With r2SCAN, we obtain for Be$_2$SiON$_2$ in P6$_3$mc a calculated density of 3.09 g/cm^3, an energy relative to competing phases of 32 meV/atom and an E$_{coh}$ of 6.01 eV per atom.

With r2SCAN, we obtain for manganese monogermanide in P2$_1$3 a calculated density of 7.40 g/cm^3, an E$_{coh}$ of 3.62 eV per atom and a Fermi-level density of states of 0.409 per eV per atom.

With r2SCAN+rVV10, we obtain for SnIr$_2$O$_6$ in Pmn2$_1$ a calculated density of 10.04 g/cm^3, an energy relative to competing phases of 17 meV/atom, an E$_{coh}$ of 5.26 eV per atom and a Fermi-level density of states of 0.31 per eV per atom.

Calculations on Li$_2$NiCoO$_4$ in C2/c with r2SCAN+U yield a calculated density of 4.99 g/cm^3 and an energy relative to competing phases of 7 meV/atom.

Calculations on Zn$_3$Fe$_2$GeS$_8$ in P$\bar{4}$2$_1$c with r2SCAN yield a calculated density of 3.67 g/cm^3, an energy relative to competing phases of 41 meV/atom and an E$_{coh}$ of 3.61 eV per atom.

With r2SCAN+U, we obtain for Li$_2$Zn$_4$Co$_2$Mn$_3$TiO$_{16}$ in P2$_1$ a calculated density of 5.20 g/cm^3 and an energy relative to competing phases of 6 meV/atom.

With r2SCAN+rVV10, we obtain for Cu2Hg2SnO5 in C2/c a calculated density of 8.80 g/cm^3, an energy relative to competing phases of 59 meV/atom and an E$_{coh}$ of 3.68 eV per atom.

Calculations on Ti$_2$MnNiGeSi in Pmn2$_1$ with r2SCAN+rVV10 yield a calculated density of 6.21 g/cm^3, an energy relative to competing phases of 60 meV/atom, an E$_{coh}$ of 5.20 eV per atom and a Fermi-level density of states of 0.47 per eV per atom.

Calculations on CaAlGe$_3$ in P4/nmm with r2SCAN yield a calculated density of 4.43 g/cm^3, an energy relative to competing phases of 274 meV/atom, an E$_{coh}$ of 3.60 eV per atom and a Fermi-level density of states of 0.37 per eV per atom.

Calculations on Fe2NbSb in P3m1 with r2SCAN+rVV10 yield a calculated density of 8.53 g/cm^3, an energy relative to competing phases of 58 meV/atom, an E$_{coh}$ of 5.00 eV per atom and a Fermi-level density of states of 0.18 per eV per atom.

With r2SCAN, we obtain for YCoCH in P4$_2$/mmc a calculated density of 5.87 g/cm^3, an E$_{coh}$ of 5.05 eV per atom and a Fermi-level density of states of 0.151 per eV per atom.

With r2SCAN, we obtain for MnCoPt in Cm a calculated density of 12.06 g/cm^3, an energy relative to competing phases of 294 meV/atom, an E$_{coh}$ of 4.76 eV per atom and a Fermi-level density of states of 0.51 per eV per atom.

Calculations on lithium pertechnetate in P$\bar{1}$ with r2SCAN yield a calculated density of 3.30 g/cm^3, an energy relative to competing phases of -169 meV/atom and an E$_{coh}$ of 4.99 eV per atom.

Calculations on Cu$_3$Si$_2$Bi$_3$ in P1 with r2SCAN+rVV10 yield a calculated density of 8.35 g/cm^3, an energy relative to competing phases of 77 meV/atom, an E$_{coh}$ of 3.67 eV per atom and a Fermi-level density of states of 0.20 per eV per atom.

Calculations on ZnAl$_2$GeSe$_6$ in Fdd2 with r2SCAN+rVV10 yield a calculated density of 4.50 g/cm^3, an energy relative to competing phases of 23 meV/atom and an E$_{coh}$ of 3.69 eV per atom.

Calculations on MnAlZrO$_5$ in P2$_1$/c with r2SCAN+U yield a calculated density of 5.14 g/cm^3 and an energy relative to competing phases of 106 meV/atom.

With r2SCAN+rVV10, we obtain for GaSiSb in Pmn2$_1$ a calculated density of 4.80 g/cm^3, an energy relative to competing phases of 72 meV/atom and an E$_{coh}$ of 3.61 eV per atom.

Calculations on Ag$_3$ScZrTe$_5$ in P2$_1$/m with r2SCAN+rVV10 yield a calculated density of 6.94 g/cm^3, an energy relative to competing phases of 23 meV/atom and an E$_{coh}$ of 3.91 eV per atom.

With r2SCAN+rVV10, we obtain for K$_2$BaTe$_2$ in P4/nmm a calculated density of 3.83 g/cm^3, an energy relative to competing phases of 67 meV/atom and an E$_{coh}$ of 3.32 eV per atom.

With r2SCAN+rVV10, we obtain for NaGaSn in P63mc a calculated density of 5.13 g/cm^3, an energy relative to competing phases of -21 meV/atom, an E$_{coh}$ of 2.79 eV per atom and a Fermi-level density of states of 0.08 per eV per atom.

With r2SCAN+rVV10, we obtain for Na$_2$MgSc$_2$Te$_5$ in C2/m a calculated density of 4.75 g/cm^3, an energy relative to competing phases of 17 meV/atom and an E$_{coh}$ of 3.82 eV per atom.

Calculations on SrTi$_2$H$_6$ in P$\bar{1}$ with r2SCAN+rVV10 yield a calculated density of 3.32 g/cm^3, an energy relative to competing phases of 54 meV/atom, an E$_{coh}$ of 3.42 eV per atom and a Fermi-level density of states of 0.22 per eV per atom.

Calculations on CrSnF7 in P21/c with r2SCAN+U+rVV10 yield a calculated density of 4.22 g/cm^3 and an energy relative to competing phases of 26 meV/atom.

Calculations on HoCdMnScO$_6$ in P$\bar{1}$ with r2SCAN+U yield a calculated density of 7.00 g/cm^3 and an energy relative to competing phases of 30 meV/atom.